orthorhombic TiCoIrPt [Pmmm] by r2SCAN -> Co quadrupolar coupling constant CQ (absolute value) 35.7 MHz, highest nuclear quadrupole resonance frequency of cobalt 7.26 MHz
rhombohedral Sc₆SbO₁₂ [R-3] by r2SCAN -> Sb quadrupolar coupling constant CQ (absolute value) 76.9 MHz, highest nuclear quadrupole resonance frequency of antimony 23.1 MHz
trigonal KNaTcBr₆ [P-31c] by r²SCAN+rVV10 -> Na quadrupolar coupling constant CQ (absolute value) 0.773 MHz, highest nuclear quadrupole resonance frequency of sodium 0.387 MHz, zz component of the Tc electric-field-gradient tensor in its principal axis system -0.32 ×10²¹ V/m², asymmetry parameter η of the Tc EFG tensor 0.04, Tc quadrupolar coupling constant CQ (absolute value) 1.01 MHz, highest nuclear quadrupole resonance frequency of technetium 0.168 MHz
CsInSnBr6 [P312] by r²SCAN+rVV10 -> Br quadrupolar coupling constant CQ (absolute value) 156 MHz, highest nuclear quadrupole resonance frequency of bromine 87.9 MHz
hexagonal BiSc₄N₂S [P-6m2] by r2SCAN -> N quadrupolar coupling constant CQ (absolute value) 0.043 MHz, highest nuclear quadrupole resonance frequency of nitrogen 0.032 MHz, zz component of the S electric-field-gradient tensor in its principal axis system 3.01 ×10²¹ V/m², asymmetry parameter η of the S EFG tensor 0.00, S quadrupolar coupling constant CQ (absolute value) 5.05 MHz, highest nuclear quadrupole resonance frequency of sulfur 2.53 MHz
cubic Ra₂NbMoO₆ [Fm-3m] by r²SCAN+U -> O quadrupolar coupling constant CQ (absolute value) 2.36 MHz, highest nuclear quadrupole resonance frequency of oxygen 0.708 MHz
La2CoAuC [P4/mmm] by r2SCAN -> Co quadrupolar coupling constant CQ (absolute value) 73.6 MHz, highest nuclear quadrupole resonance frequency of cobalt 15.8 MHz, zz component of the C electric-field-gradient tensor in its principal axis system -3.05 ×10²¹ V/m², asymmetry parameter η of the C EFG tensor 0.00
hexagonal La₃Pd₂AgIn₃ [P-62m] by r2SCAN -> Pd quadrupolar coupling constant CQ (absolute value) 270 MHz, highest nuclear quadrupole resonance frequency of palladium 81.0 MHz, zz component of the Ag electric-field-gradient tensor in its principal axis system 1.62 ×10²¹ V/m², asymmetry parameter η of the Ag EFG tensor 0.00, zz component of the In electric-field-gradient tensor in its principal axis system -8.36 ×10²¹ V/m², asymmetry parameter η of the In EFG tensor 0.32
monoclinic CrI₂Cl [C2/m] by r²SCAN+U+rVV10 -> I quadrupolar coupling constant CQ (absolute value) 744 MHz, highest nuclear quadrupole resonance frequency of iodine 220 MHz, zz component of the Cl electric-field-gradient tensor in its principal axis system -11.6 ×10²¹ V/m², asymmetry parameter η of the Cl EFG tensor 0.47, Cl quadrupolar coupling constant CQ (absolute value) 22.9 MHz, highest nuclear quadrupole resonance frequency of chlorine 11.8 MHz
BaSrBiSbO6 [P-1] by r2SCAN -> Sr quadrupolar coupling constant CQ (absolute value) 45.3 MHz, highest nuclear quadrupole resonance frequency of strontium 7.51 MHz
triclinic KGd(SO₄)₂ [P-1] by r2SCAN -> Gd quadrupolar coupling constant CQ (absolute value) 172 MHz, highest nuclear quadrupole resonance frequency of gadolinium 87.8 MHz
monoclinic BaNi₂Sn₂ [C2/m] by r2SCAN -> Ni quadrupolar coupling constant CQ (absolute value) 8.49 MHz, highest nuclear quadrupole resonance frequency of nickel 4.79 MHz, zz component of the Sn electric-field-gradient tensor in its principal axis system 17.3 ×10²¹ V/m², asymmetry parameter η of the Sn EFG tensor 0.11
tetragonal CuMnSbO₆ [P4₂nm] by r²SCAN+U -> Mn quadrupolar coupling constant CQ (absolute value) 8.71 MHz, highest nuclear quadrupole resonance frequency of manganese 2.41 MHz, zz component of the Sb electric-field-gradient tensor in its principal axis system -5.76 ×10²¹ V/m², asymmetry parameter η of the Sb EFG tensor 0.18, Sb quadrupolar coupling constant CQ (absolute value) 75.6 MHz, highest nuclear quadrupole resonance frequency of antimony 22.5 MHz
monoclinic CsMnF₄·2H₂O [C2/c] by r²SCAN+U -> Mn quadrupolar coupling constant CQ (absolute value) 39.7 MHz, highest nuclear quadrupole resonance frequency of manganese 11.9 MHz, zz component of the O electric-field-gradient tensor in its principal axis system -13.4 ×10²¹ V/m², asymmetry parameter η of the O EFG tensor 0.74, O quadrupolar coupling constant CQ (absolute value) 8.31 MHz, highest nuclear quadrupole resonance frequency of oxygen 2.29 MHz
orthorhombic SrAg₃Al₂ [Cmcm] by r2SCAN -> Al quadrupolar coupling constant CQ (absolute value) 3.10 MHz, highest nuclear quadrupole resonance frequency of aluminum 0.902 MHz
Ba2CrTaS6 [Fm-3m] by r2SCAN -> Cr quadrupolar coupling constant CQ (absolute value) 0.597 MHz, highest nuclear quadrupole resonance frequency of chromium 0.299 MHz, zz component of the Ta electric-field-gradient tensor in its principal axis system 0.068 ×10²¹ V/m², asymmetry parameter η of the Ta EFG tensor 0.00, Ta quadrupolar coupling constant CQ (absolute value) 5.18 MHz, highest nuclear quadrupole resonance frequency of tantalum 1.11 MHz
orthorhombic BaHfTe₃ [Pnma] by r²SCAN+rVV10 -> Hf quadrupolar coupling constant CQ (absolute value) 669 MHz, highest nuclear quadrupole resonance frequency of hafnium 143 MHz
tetragonal CrRh₆Al [P4/mmm] by r2SCAN -> Al quadrupolar coupling constant CQ (absolute value) 0.622 MHz, highest nuclear quadrupole resonance frequency of aluminum 0.187 MHz
hexagonal Pd₃Bi [P6₃/mmc] by r2SCAN -> Bi quadrupolar coupling constant CQ (absolute value) 95.9 MHz, highest nuclear quadrupole resonance frequency of bismuth 16.0 MHz
trigonal CoRhAsO₆ [P-31c] by r²SCAN+U -> O quadrupolar coupling constant CQ (absolute value) 5.18 MHz, highest nuclear quadrupole resonance frequency of oxygen 1.48 MHz
trigonal KNiRhBr₆ [P312] by r²SCAN+U+rVV10 -> Br quadrupolar coupling constant CQ (absolute value) 247 MHz, highest nuclear quadrupole resonance frequency of bromine 140 MHz
triclinic C₁₃H₁₄BrCuN₃O₆ [P-1] by r²SCAN+rVV10 -> Br quadrupolar coupling constant CQ (absolute value) 555 MHz, highest nuclear quadrupole resonance frequency of bromine 278 MHz
Ca8MgN4 [I4/m] by r2SCAN -> N quadrupolar coupling constant CQ (absolute value) 0.591 MHz, highest nuclear quadrupole resonance frequency of nitrogen 0.517 MHz
BaRu2Ga2C [P4/mmm] by r2SCAN -> Ru quadrupolar coupling constant CQ (absolute value) 39.1 MHz, highest nuclear quadrupole resonance frequency of ruthenium 10.9 MHz, zz component of the Ga electric-field-gradient tensor in its principal axis system -0.84 ×10²¹ V/m², asymmetry parameter η of the Ga EFG tensor 0.00, Ga quadrupolar coupling constant CQ (absolute value) 3.46 MHz, highest nuclear quadrupole resonance frequency of gallium 1.73 MHz
monoclinic SrCa₂Si₆ [C2/m] by r2SCAN -> Ca quadrupolar coupling constant CQ (absolute value) 1.14 MHz, highest nuclear quadrupole resonance frequency of calcium 0.243 MHz
triclinic EuBiVO₅ [P-1] by r2SCAN -> Bi quadrupolar coupling constant CQ (absolute value) 678 MHz, highest nuclear quadrupole resonance frequency of bismuth 112 MHz, zz component of the V electric-field-gradient tensor in its principal axis system 2.77 ×10²¹ V/m², asymmetry parameter η of the V EFG tensor 1, V quadrupolar coupling constant CQ (absolute value) 3.48 MHz, highest nuclear quadrupole resonance frequency of vanadium 0.665 MHz
tetragonal Ti₂PdCu₃Al₂ [P-4m2] by r2SCAN -> Pd quadrupolar coupling constant CQ (absolute value) 13.8 MHz, highest nuclear quadrupole resonance frequency of palladium 4.15 MHz, zz component of the Al electric-field-gradient tensor in its principal axis system -0.40 ×10²¹ V/m², asymmetry parameter η of the Al EFG tensor 0.76, Al quadrupolar coupling constant CQ (absolute value) 1.42 MHz, highest nuclear quadrupole resonance frequency of aluminum 0.390 MHz
monoclinic C₅H₆ClCrNO₃ [Cc] by r²SCAN+rVV10 -> Cr quadrupolar coupling constant CQ (absolute value) 22.4 MHz, highest nuclear quadrupole resonance frequency of chromium 11.3 MHz, zz component of the Cl electric-field-gradient tensor in its principal axis system 15.3 ×10²¹ V/m², asymmetry parameter η of the Cl EFG tensor 0.02, Cl quadrupolar coupling constant CQ (absolute value) 30.2 MHz, highest nuclear quadrupole resonance frequency of chlorine 15.1 MHz
SrMgPt [P4/nmm] by r2SCAN -> Mg quadrupolar coupling constant CQ (absolute value) 1.19 MHz, highest nuclear quadrupole resonance frequency of magnesium 0.356 MHz
tetragonal V₂Mo [I4/mmm] by r2SCAN -> Mo quadrupolar coupling constant CQ (absolute value) 0.338 MHz, highest nuclear quadrupole resonance frequency of molybdenum 0.101 MHz
triclinic Na₃VO₂(HIO₆)·5H₂O [P-1] by r²SCAN+rVV10 -> I quadrupolar coupling constant CQ (absolute value) 204 MHz, highest nuclear quadrupole resonance frequency of iodine 60.9 MHz
monoclinic Ag₉Ge₂O₈I [C2/m] by r2SCAN -> I quadrupolar coupling constant CQ (absolute value) 117 MHz, highest nuclear quadrupole resonance frequency of iodine 31.7 MHz